Simulation summary

Task: estimate the PBEsol result for a neutral Mo vacancy defect (Vac_Mo) in MoN in P3m1 (36-atom cell).
Answer: DOS within ~0.4 eV of EF 0.445 states/eV per atom

Q: What does LDA give for the (001) surface plane of tetragonal BaO2 in I4/mmm (6.9 Å film) (remark: doubtful: it includes the strain energy of another functional's geometry)?
A: The specific surface energy is 0.43 J/m^2.

Q: What does PBE give for Zn at a substitutional site (Zn_Ni) in fcc Ni (1 in 27) (remark: doubtful)?
A: The total magnetic moment per cell is 15.65 μB.

Task: estimate the PBE result for the (11-20) surface plane of Li4SSe in R-3m (10.4 Å film).
Answer: calculated band gap 3.15 eV

Task: estimate the PBEsol result for a neutral O vacancy defect (Vac_O) (next to 6 Mg) in Mg3CuO4 in Pm-3m (32-atom cell, from the pure elements).
Answer: ΔEf 6.47 eV

Q: What does PBE+D3(BJ) give for the (010) surface plane of Ga3As2Sb in Imm2 (12.5 Å film)?
A: The E_vac − E_CBM is 4.03 eV.

Task: estimate the LDA result for substitutional F on the O site (F_O) (site 6 of 8) in ZrTi3O8 in Pm (12.5% F).
Answer: unit cell dimension a 6.067 Å, lattice parameter b 3.795 Å, cell length c 8.924 Å, average nearest-neighbor distance at the 2-coordinate dopant site 1.917 Å and volume change per atom 0.142 %

Q: What does PBEsol give for InGa2P2As in Cm (remark: doubtful)?
A: The εs is 14.6.

Q: What does HSE06@PBE give for the (11-20) surface plane of NaYAsBr in R3m (16.5 Å film)?
A: The calculated min. direct gap is 2.375 eV.

Experimentally, SiS2 (Ibam) has a formation enthalpy of -0.8658 eV/atom (298 K).
Q: What does PBE+D3(BJ) give for tetragonal SiS2 (remark: doubtful: it includes the strain energy of another functional's geometry)?
A: The E_f is -0.74 eV/atom.

Task: estimate the PBEsol result for Ti8Mn4Be3Os in Pm-3m (remark: doubtful: it includes the strain energy of another functional's geometry).
Answer: E_mix (ref. Ti2MnOs and Ti2MnBe, both Fm-3m) 12.92 meV atom⁻¹

Task: estimate the mBJ result for Ba2PCl in R-3m.
Answer: calculated width of the largest electronic gap close to EF 2.011 eV and calculated energy separation between the highest filled and lowest empty states 2.011 eV

Task: estimate the HSE06 result for a nanosheet of HfZr2TiS8.
Answer: calculated band gap 1.66 eV

Q: What does rev-vdW-DF2 give for the (11-20) surface plane of CdZn4Se5 in R3m (8.2 Å film) (remark: doubtful: it includes the strain energy of another functional's geometry)?
A: The specific surface energy is 0.42 J/m^2.

Task: estimate the PBE+D3(BJ) result for a nanosheet of InGa3Se4 in P21/m (1 layer).
Answer: E_f -0.47 eV/atom

Q: What does PET-MAD-S 1.6+D3(BJ) (machine-learned potential) give for a neutral S vacancy defect (Vac_S) in MoSSe in P-6m2 (24-atom cell, from the pure elements)?
A: The ΔEf is 3.26 eV.

Task: estimate the PBE+D3(BJ) result for PbSiCl6 in C2.
Answer: volume per atom 29.4 Å^3/atom

Task: estimate the PBEsol result for Ru2ZnSi in P4/mmm.
Answer: DOS within ~0.2 eV of EF 0.880 states/eV per atom, mean carrier speed at the Fermi energy 3.904 10⁵ m/s, VRH shear modulus G 110.2 GPa, Young's modulus (Voigt–Reuss–Hill average) 285.4 GPa, elastic stiffness c11 371.4 GPa and elastic stiffness c12 184.4 GPa

Q: What does PBE give for a neutral N vacancy defect (Vac_N) in Hf2CN in P4/mmm (32-atom cell)?
A: The average nearest-neighbor outward relaxation at the defect site is 0.078 Å and the largest displacement of a host atom is 0.082 Å.

Q: What does SevenNet-l3i5 (machine-learned potential) give for a neutral Ga interstitial in In5GaP6 in P3m1 (36-atom cell, from the pure elements)?
A: The ΔEf is 2.02 eV.

Task: estimate the LDA result for a neutral H interstitial (H_i) in Ag5O6I in R-3c (24-atom cell, from the pure elements) (remark: doubtful: it includes the strain energy of another functional's geometry).
Answer: ΔEf -0.93 eV

Q: What does GFN1-xTB (tight binding) give for a neutral C antisite on the Si site (C_Si) (site 2 of 4) in Si4CGe3 in R3m (32-atom cell)?
A: The DOS within ~0.4 eV of EF is 0.121 states/eV per atom.

In experiments on K3Sb (hexagonal, P63/mmc), the electron affinity is 1.6 eV (n-type photocathode).
Q: What does LDA give for the (0001) surface plane of K3Sb in P63/mmc (16.0 Å film)?
A: The E_vac − E_CBM is 2.09 eV.

Task: estimate the PBEsol result for the (100) surface plane of TiTa in Cmmm (8.1 Å film).
Answer: DOS within ~0.2 eV of EF 1.393 states/eV per atom

Q: What does vdW-DF-cx give for the (100) surface plane of FeMoSi2 in P21 (9.3 Å film)?
A: The net spin moment is 0.26 μB per atom.

Q: What does r2SCAN+D3(BJ) give for a nanosheet of WMoSe4 in C2/m (1 layer)?
A: The hole conductivity effective mass (directional harmonic mean) is 0.507 m_e.

Q: What does r2SCAN+D3(BJ)-ATM give for a nanosheet of Sn3Se2S4 in P-1 (2 layers)?
A: The calculated band gap is 1.48 eV.

Task: estimate the rev-vdW-DF2 result for W2S3Se in P2/m.
Answer: unit cell dimension a 5.541 Å, lattice parameter b 3.203 Å, cell length c 12.61 Å, crystallographic density Dx 8.058 g/cm^3, average nearest-neighbor distance 2.435 Å and ∠(a, c) of the conventional cell 90.49 deg

Task: estimate the r2SCANh result for Si substituting for N (site 6 of 6) in In2GaAl3N6 in P3m1 (1 in 18).
Answer: calculated width of the largest electronic gap close to EF 0.864 eV, calculated energy separation between the highest filled and lowest empty states 0.000 eV, total magnetic moment per cell 1 μB and maximum atom-resolved spin moment 0.233 μB

Q: What does PBEsol give for the (010) surface plane of TaW in P2/m (15.9 Å film)?
A: The calculated band gap is 0.00 eV.

Q: What does PBEsol give for the (10-10) surface plane of 4H-SiC in P63mc (10.7 Å film, hydrogen-capped)?
A: The E_vac − E_CBM is 2.51 eV.

Task: estimate the PET-OMat-S (machine-learned potential) result for SnPbSi4Ge6 in Cm.
Answer: E_f 0.10 eV/atom